Simulation summary

Crystal; Case; Theory; Remark; Segregation energy from a substitutional site in bulk RhAl (negative if bound) [eV]
Mo substituting for Rh at the Σ5 (310)[001] symmetric tilt grain boundary in CsCl-type RhAl; substituting on the most compressed Rh site, one solute atom per 0.84 nm²; r²SCAN; not checked against measurements; 0.35